According to r²SCAN, a rhodium substitutional on aluminum in α-alumina in R-3c (in its lowest form at each charge) (remark: not checked against measurements) has a donor level (+/0) above Ev of 1.10 eV, a d(ET − EV)/dp, +1/0 level of 0 meV/GPa and a pressure dependence of the (+1/0) level depth below EC, d(EC − ET)/dP of 50 meV/GPa. According to DD-PBE0 on r2SCAN geometries, an extra Li atom in amorphous Zr2Al2O7 (mean over cells' lowest sites) (remark: not checked against measurements; a learned potential made the glass; charge or spin leaves the guest in some cells) has a donor level (+/0) above Ev of 5.00 eV. According to G0W0 from r2SCAN + r2SCAN relaxation energies, substitutional lanthanum in carbon in Fd-3m (remark: not converged with the cell's size; less sure for a partly filled d or f shell; a charge may not be stable; an unsure finite-size correction; the host's gap may be too narrow; not checked against measurements) has a double donor level (2+/+) above Ev of 0.38 eV. According to r²SCAN, interstitial W in wurtzite GaN in P63mc (net spin 0 μB at charge +4 and 1 μB at charge +3, in a metastable form at charge +4) (remark: this method missed its lab check) has a transition level (4+/3+) above Ev of 0.36 eV and a transition level (4+/3+) below Ec of 2.00 eV. According to HSE06, a barium substitutional on carbon in 4H-silicon carbide (on the 2b site with 4 Si neighbours at a mean 1.88 Å) (remark: the host's gap may be too narrow) has a triple donor level (3+/2+) above Ev of 1.03 eV, a triple donor level (3+/2+) below Ec of 2.11 eV, an acceptor level (0/-) above Ev of 2.33 eV, an acceptor level (0/-) below Ec of 0.81 eV, a double acceptor level (-/2-) above Ev of 2.61 eV and a double acceptor level (-/2-) below Ec of 0.53 eV. At the HSE06 level, a boron substitutional on oxygen in cubic dysprosium oxide (remark: a charge may not be stable; the host's gap may be too narrow; 4f levels left out) shows a transition level (-/3-) above Ev of 5.38 eV and a transition level (-/3-) below Ec of 0.09 eV. At the HSE06 level, Sn on Te's site in rhombohedral Sb2Te3 in R-3m (on the 6c site with 3 Sb neighbours at a mean 3.00 Å) (remark: an unsure finite-size correction; a lower state may be missing; spin-orbit coupling matters here, and is left out; may be too deep; this method missed its lab check) shows a double acceptor level (-/2-) above Ev of 0.02 eV and a double acceptor level (-/2-) below Ec of 0.41 eV. At the DD-RSH-CAM level, interstitial W in HfO2 in P42/nmc (remark: a lower state may be missing; spin-orbit coupling matters here, and is left out; less sure for a partly filled d or f shell; this method missed its lab check) shows a transition level (4+/2+) above Ev of 3.78 eV and a transition level (4+/2+) below Ec of 3.54 eV. In experiments on Si (Fd-3m), the defect level below the conduction band is 0.045 eV (for N, donor, electrical). At the DD-r2SCAN level, substitutional nitrogen in diamond cubic silicon in Fd-3m (in its lowest form at each charge) shows a donor level (+/0) above Ev of 0.34 eV, a d(ET − EV)/dp, +1/0 level of 45 meV/GPa and a pressure dependence of the (+1/0) level depth below EC, d(EC − ET)/dP of -62 meV/GPa. According to DD-r2SCAN, the oxygen vacancy in rutile germanium dioxide (in its lowest form at each charge) (remark: not checked against measurements) has a transition level (2+/0) above Ev of 3.29 eV, a d(ET − EV)/dp, +2/0 level of -5 meV/GPa and a pressure dependence of the (+2/0) level depth below EC, d(EC − ET)/dP of 57 meV/GPa. At the DD-RSH-CAM + a hydrogenic model with r2SCAN's band mass level, a copper interstitial defect in zinc-blende aluminum arsenide (remark: a lower state may be missing; less sure for a partly filled d or f shell; this method missed its lab check) shows a donor level (+/0) above Ev of 2.19 eV and a donor level (+/0) below Ec of 0.04 eV. According to r2SCAN+rVV10 + spin-orbit coupling, a vanadium-for-hafnium substitution in an isolated 1T-phase HfS2 monolayer (remark: one charge is never the lowest in HSE06 (negative U); such values missed their lab check) has a double donor level (2+/+) above Ev of -0.92 eV, a double donor level (2+/+) below Ec of 2.49 eV, a vacuum-referenced (+2/+1) charge transition level of -7.56 eV, a donor level (+/0) above Ev of -0.06 eV, a donor level (+/0) below Ec of 1.62 eV and a vacuum-referenced (+1/0) charge transition level of -6.70 eV.